Calculated properties

We ran HSE06 ΔSCF on r2SCAN+rVV10 geometries on a C atom (bonded to 3 H and C) of intact adsorbed acetic acid on clean monoclinic HfO2(-111) slab (areal coverage of 0.76 per square nanometer) (remark: not checked against measurements; at best metastable, as a reacted form is lower) and found that its core-level C 1s binding-energy shift (relative to C bonded to 3 H and C in gaseous AcOH) is -1.50 eV. When ZrO2:Ce (Pca2₁, Ce on 12.5% of cation sites) (biaxially strained (-2%) (001) film, one Zr28Ce4O64 special quasi-random supercell, monodomain state, direction 1 the long axis and direction 3 the polar axis, with P measured from fluorite) is calculated with GGA-PBEsol (remark: not checked against measurements), the elastic constant C44 is 78 GPa, the elastic constant C55 is 82 GPa and the elastic constant C66 is 121 GPa. We ran optB88-vdW//rev-vdW-DF2 on O2* on Rh(211) (remark: the same calculation in rev-vdW-DF2 missed its lab check on binding energies; some starts fell apart, so it may be short-lived) and found that its harmonic free energy of adsorption at 10 Pa (200 °C) is -1.04 eV, its harmonic free energy of adsorption at 10 Pa (300 °C) is -0.79 eV and its harmonic free energy of adsorption at 10 Pa (400 °C) is -0.55 eV. When the reaction GaCH3(g) + H* → GaH(CH3)* (insertion in a surface bond) at a surface Si atom on H-terminated Si(110) (1.25 nm² surface cell) is calculated with HSE06-D3(BJ)//r2SCAN+rVV10 with a CCSD(T) cluster correction (remark: not checked against measurements), the adsorption energy before reaction (negative if bound) is -0.40 eV and the reaction energy (from the separated reactants to the product) is -1.19 eV.